Calculated properties

At the r2SCAN meta-GGA level, CoFeLiGe (space group F$\bar{4}$3m, no. 216) (spin-unpolarized) shows a density of 7.49 g/cc, a cohesive energy of 3.53 eV atom⁻¹ and a density of states at the Fermi level of 1.50 per eV per atom.

According to r2SCAN meta-GGA, PbAuY (space group Pnma, no. 62) (spin-unpolarized) has a density of 11.14 g/cc, a cohesive energy of 4.09 eV atom⁻¹ and a density of states at the Fermi level of 0.47 per eV per atom.

According to r2SCAN meta-GGA, EuTa4C4N (space group R3m) has a compression modulus of 267 GPa.

According to r2SCAN+D4, Sb$_2$O$_2$S (space group Pmmn, no. 59) has a density of 4.41 g/cc and a signed distance to the hull of all other phases (positive above) of 93 meV per atom.